HSE06 gives an Ir_Zn center in ZnO (spin-polarized, total moment 1 μB at charge state +2 and 2 μB at charge state +1) a (2+/+) CTL above the VBM of 1.51 eV and a (2+/+) CTL below the CBM of 1.03 eV.
PBEsol on HSE06 geometries gives Ti on Mg's site next to a vacancy of Mg in MgO (Fm-3m) (charge +2, spin 1, about C2v symmetry, nucleus: Mg with 6 O at 2.06 to 2.13 Å, 2.13 Å from the atom with the most spin) (remark: HSE06, which gave the structure, may spread the hole too far) a C_Q(²⁵Mg) of -0.71 MHz and a spin density integrated over the atom's Voronoi cell of -0.006 electrons.
LDA predicts that a coherent, periodic multilayer of rock-salt-type MgO and ZnO with layers parallel to (110) (period of 2 + 1 cation planes, relaxed to zero stress) (remark: not checked against measurements) has a formation energy from 0.667 MgO (rock salt) + 0.333 ZnO (wurtzite) of 58.1 meV per formula unit.
r2SCAN ΔSCF on r2SCAN+rVV10 geometries gives an N atom (in C4H12NSi; bonded to 2 C and Si) of the adsorbed product of the step O-H* + SiH2(NEt2)2 → O-SiH2(NEt2)* + HNEt2 on hydroxylated (001) surface of anatase TiO₂ with 4.7 terminal OH groups per nm² (θ = 0.78 nm⁻²) (remark: its lab check passed, but had no case like this; the real surface's full reconstruction is left out; the product may have lower forms) a N 1s BE (vs. E_vac of the adsorbate-free surface, one-point calibration to experiment) of 403.35 eV.
HSE06 predicts that the Si_Hf-Si_Hf complex in hafnon (HfSiO₄) (charge +3, spin 3/2, about C1 symmetry, nucleus: O with 1 Si at 1.71 Å and 1 Hf at 2.33 Å, 3.05 Å from the atom with the most spin) has an atomic p spin population ρ_p (PAW sphere) of 0.705 electrons.
optB86b-vdW gives a parallel bilayer van der Waals heterostructure of CdCl₂ on ZrSe₂ undergoing interlayer sliding from AbC AbC to AbC BcA (anion positions in capital letters, lowest plane first, strained to remove the lattice mismatch) (remark: not checked against measurements) an a of 3.782 Å, a change in electrostatic potential difference across the slab (vacuum above minus vacuum below) of -41.1 mV and a magnitude of ΔP_2D/2 on switching (out-of-plane dipole per unit area) of 0.182 pC/m.
LAK on r2SCAN geometries predicts that an O atom (neighbours Ga at 2.07 Å (which has 4 O), In at 2.16 Å (4 O), In at 2.18 Å (5 O), Zn at 2.18 Å (5 O); 2.15 Å from the defect) at an O vacancy (charge 0; the missing O was bonded to 2 In and 1 Ga; nearest metals In at 1.6 Å, Ga at 1.7 Å, In at 2.4 Å, Zn at 3.3 Å and In at 3.6 Å) in amorphous oxide with a metal composition of In:Ga:Zn = 5:1:6 (remark: such values missed their lab check; a learned potential made the glass; it may ionize in a larger cell) has a ¹⁷O quadrupolar coupling constant C_Q of -2.19 MHz and a η (EFG) of 0.73.
ωB97M-V//ωB97X-D3(BJ) gives the gas-phase reaction Hf(CH3O)3Cp + Si(OH)3(Si(OH)3) → Hf(Si(OH)3)(CH3O)2Cp + Si(OH)3(OCH3) (second reactant: a molecular model of an oxygen vacancy, which is an Si-Si bond; surface modeled: silica) (remark: another of the model's groups binds in the highest saddle, which may lie too low) an Eckart tunnelling factor κ at 100 °C for the highest TS of 1, an Eckart tunnelling factor κ at 200 °C for the highest TS of 1, an Eckart tunnelling factor κ at 300 °C for the highest TS of 1 and an Eckart tunnelling factor κ at 400 °C for the highest TS of 1.
HSE06 on r2SCAN geometries gives a Ga atom (bonded to 5 O; 3.96 Å from the defect) at an O vacancy (charge +2; the missing O was bonded to 3 Ga; nearest metals Ga at 1.6 Å, Ga at 2.3 Å, Ga at 3.0 Å, Ga at 3.2 Å and Ga at 3.3 Å) in amorphous oxide with a metal composition of In:Ga:Zn = 1:4:1 (remark: such values missed their lab check; a learned potential made the glass; includes a lasting rearrangement of the glass) a ⁷¹Ga quadrupolar coupling constant C_Q of -22.5 MHz.
r2SCAN with semicore states predicts that an O atom (bonded to 3 Ga at 1.82 to 1.97 Å) in amorphous Ga-Zn-O with Ga:Zn = 5:1 (undefected host, quenched structure no. 4) (remark: such values missed their lab check; a learned potential made the glass) has a ¹⁷O quadrupolar coupling constant C_Q of 4.79 MHz.
r2SCAN gives the V_Si–F complex in cubic NiSi₂ (#225) (F coordinated by 1 Si and 1 Ni) (remark: rough, from a coarse k-mesh) an Ω_rel of -0.1 Å3.
HSE06 on r2SCAN geometries gives a Zn atom (bonded to 5 O; 3.32 Å from the defect) at interstitial H (charge -1; as a hydroxyl; nearest metals In at 2.2 Å, In at 2.5 Å, Zn at 2.5 Å, In at 2.9 Å and Zn at 3.2 Å) in amorphous In-Zn-O with In:Zn = 2:1 (remark: such values missed their lab check; a learned potential made the glass; it may ionize in a larger cell; metals trap two of the electrons, and in HSE06 such forms are almost never as stable as charge +1) a ⁶⁷Zn quadrupole coupling constant (C_Q) of -17.6 MHz.
HSE06 on r2SCAN geometries predicts that substitutional Be on the Si site at the interstitial-type Frank partial dislocation in cubic Si (#227) (Burgers vector 1/3⟨111⟩, line along ⟨110⟩, fault plane (111), core structure: 5/7 ring, with every atom fourfold, one defect per 15.4 Å of line) (remark: not checked against measurements) has a most stable charge state at the dislocation core with the Fermi level at mid-gap of 0.00 e, a ground-state charge of the defect in bulk material away from the dislocation, E_F at the middle of the band gap of -2 e, a (0/-1) transition level above the bulk valence band maximum for the defect in bulk material of 0.12 eV and a (-1/-2) transition level above the bulk valence band maximum for the defect in bulk material of 0.40 eV.
G0W0@ωB97X-D3(BJ)//ωB97X-D3(BJ) predicts that gaseous Sn(SiMe3)Cl3 (name: trichloro(trimethylsilyl)tin) (remark: not checked against measurements) has a binding energy of occupied level 2, counted from the highest, with levels of like energy grouped of 11.4 eV, a binding energy of occupied level 3, counted from the highest, with levels of like energy grouped of 11.8 eV, a binding energy of occupied level 4, counted from the highest, with levels of like energy grouped of 12.0 eV, a binding energy of occupied level 5, counted from the highest, with levels of like energy grouped of 12.4 eV, a binding energy of occupied level 6, counted from the highest, with levels of like energy grouped of 13.1 eV and a binding energy of occupied level 7, counted from the highest, with levels of like energy grouped of 14.4 eV.
ωB97M-V/SMD//B3LYP-D4 predicts that the aqueous cleavage of the Si-N bond of Si(NH2)3-N(SiH3)2 (a cluster model of silicon nitride) by HF2⁻ with NH4⁺ (3 further explicit waters, etchant at 1 mol/L, its parts already together, associative path) (remark: this method missed its lab check; probably overstates the barrier, as another protonated group would leave first; a lower path may exist; ωB97M-V's Si-N barriers are far below those from measured etch rates) has a ΔE‡_elec(gas) contribution to ΔG‡ (25 °C) of 67.8 kJ/mol, a continuum solvation contribution to the Gibbs energy of activation at 25 °C of 53.0 kJ/mol, a ZPE contribution to ΔG‡ at 25 °C of -15.3 kJ/mol, a thermal correction to ΔH‡ at 25 °C (ZPE not included) of 2.6 kJ/mol and an entropy term (-TΔS) of the free energy barrier at 25 °C of -7.1 kJ/mol.
ωB97M-V/C-PCM//B3LYP-D4 with no outer waters predicts that the aqueous equilibrium [WO3(H2SiO4)]²⁻ + H4SiO4 + H2O ⇌ [WO2(H2SiO4)(H3SiO4)(OH)(H2O)]²⁻ (ligand, in any protonation state: silicate) (remark: not checked against measurements, and ωB97M-V/SMD's mean absolute error on binding constants is 9.3 log units) has a decimal logarithm of the equilibrium constant K at 25 °C of 5.1.
r2SCAN+rVV10 predicts that a single W adatom on Ru(0001) with Sb in a quarter of its top layer (remark: this method missed its lab check on metal adatoms; the adatom is metastable, as it's lower once it enters or rearranges the surface; the program warned about an electronic state; the slab's magnetism may be an artefact; the added element's arrangement is assumed) has an E_ads (vs. isolated atom, negative = bound) of -5.766 eV.
PBEsol gives an isolated Cl adatom on Zr(0001) a d(ad–Zr), shortest, most stable site of 2.63 Å, a height above the topmost atom of the clean surface at the most stable adsorption site of 1.81 Å, an absolute Hirshfeld spin moment of the adatom at its most stable site of 0.00 μ_B and a hcp−fcc hollow-site energy difference of 0.008 eV.
LAK with a full core hole on r2SCAN geometries gives an O atom (neighbours Ga at 1.81 Å (which has 4 O), Ga at 1.85 Å (4 O), Ga at 1.91 Å (4 O)) in amorphous In-Ga-O with In:Ga = 1:2 (melt-quench model no. 7, without defects, 1 eV smearing, energy calibration from the experimental ZnO peak position) (remark: not checked against measurements; a learned potential made the glass) an oxygen K-edge photoabsorption cross section at peak 1 of 3 of 0.76 Mb, a maximum cross-section σ_max of O K-edge absorption peak 2 of 3 of 1.31 Mb and an O K-edge NEXAFS cross section at the 3rd of 3 maxima of 0.40 Mb.
HSE06 predicts that a near-interface H interstitial at Al₂SiO₅ on GaN(0001) (5.0 Å into a-Al₂SiO₅ from interface 1, Ga-face GaN(0001)/a-Al₂SiO₅, bonded to 1 O for q = +1, to 1 Si for q = -1, E_F = VBM of GaN, relative to H₂ molecules) (remark: one site in one model; not checked against measurements) has a ΔE_f, charge state +1 of -3.26 eV and a ΔE_f, charge state -1 of 3.26 eV.
PBEsol ΔSCF on r2SCAN+rVV10 geometries predicts that an In atom (in CH3In; bonded to C, and to 2 N of the surface) of reacted InMe3 (split into CH3In (on N) and 2 × CH3 (on Si)) on bare β-Si3N4(10-10) (coverage 0.76 per nm²) (remark: not checked against measurements; other products may be lower) has a ΔCEBE(In 3d5/2) relative to In bonded to 3 C in gas-phase InMe3 of 0.86 eV.
r2SCAN on r2SCAN+rVV10 geometries predicts that a substrate-free TiO₂ film (tetragonal rutile, P42/mnm) with (110) orientation and 6 layers of cations (2×1 cell, bare, 1 Y_Ti + 1 H_i per 38 Å² cell, dopants in the middle layers) (remark: not checked against measurements) has a solution energy (taking up bixbyite Y2O3 and H2O and giving off rutile TiO2) of 0.824 eV per Y and a magnitude of the dopant-induced change in the vacuum potential step across the slab of 0.45 eV.
r2SCAN molecular dynamics gives the recoil ejection of H from the surface of originally bare, Si–O–Si-bridged α-quartz SiO₂(0001) to which HCl has been added at 3.5 per nm² (outermost H atom with 1 H-O bond to the surface, recoil along the outward surface normal, 1.44 nm² cell, 0 K) (remark: not checked against measurements) an estimated asymptotic outward kinetic energy of H for an initial recoil energy of 5.906 eV of 0.23 eV and an estimated asymptotic outward kinetic energy of H for an initial recoil energy of 7.933 eV of 2.30 eV.
r2SCAN gives an O atom (neighbours Ga at 1.78 Å (which has 4 O), Zn at 1.88 Å (4 O), Zn at 1.97 Å (4 O)) in amorphous oxide with a metal composition of In:Ga:Zn = 2:1:3 (undefected host, quenched structure no. 7) (remark: not checked against measurements; a learned potential made the glass) an O 1s XPS binding energy shift (initial-state approximation) referenced to the mean of all O sites in the defect-free film of -0.44 eV.